Simulation summary

Crystal  System  Method  Length of the shortest oxygen–magnesium bond [Å]  Maximum bond distance r_max(O–Mg) [Å]  Interatomic distance of the O-B bond (substrate to adsorbate) [Å]
bare MgO(100) surface  surface O atom (bonded to 5 Mg, and to B of the adsorbate; 0.2 Å above the adsorbate-free surface's top heavy atom) beside intact adsorbed BF3, adsorbate coverage of 0.71 per nm²  r2SCAN+rVV10  2.18  2.36  1.46